Calculations on Tl3BSe3 (P21/m) with r2SCAN+rVV10 and r2SCAN yield an averaged LO-phonon energy ELO of 13 meV. With r2SCAN+rVV10 and r2SCAN, we obtain for Au6K4S5 (P-62c, no. 190) an averaged LO-phonon energy ELO of 18 meV. Calculations on Rb2Pt3S4 (Fmmm) with r2SCAN+rVV10 and r2SCAN yield an averaged LO-phonon energy ELO of 13 meV. Calculations on AuRb (Pm-3m, no. 221) with r2SCAN yield an averaged LO-phonon energy ELO of 11 meV. Calculations on Tb4N2Se3 (C2/m, no. 12) with r2SCAN yield an averaged LO-phonon energy ELO of 37 meV. Calculations on InAg2BS4 (I-4, no. 82) with r2SCAN yield an averaged LO-phonon energy ELO of 34 meV. With r2SCAN+rVV10 and r2SCAN, we obtain for CaSr2S3 (P-3m1, no. 164) an averaged LO-phonon energy ELO of 39 meV. Calculations on ordered Ga0.5Al0.5Sb (P-4m2, no. 115) with r2SCAN+rVV10 and r2SCAN yield an averaged LO-phonon energy ELO of 33 meV. Calculations on half-Heusler NbRuSb (F-43m) with r2SCAN yield an averaged LO-phonon energy ELO of 36 meV. With r2SCAN, we obtain for Sr2Ge (Fm-3m, no. 225) an averaged LO-phonon energy ELO of 20 meV. With r2SCAN, we obtain for Be2ZnS3 (Fdd2, no. 43) an averaged LO-phonon energy ELO of 61 meV. With r2SCAN, we obtain for SnZr3O8 (I-42m, no. 121) an averaged LO-phonon energy ELO of 58 meV.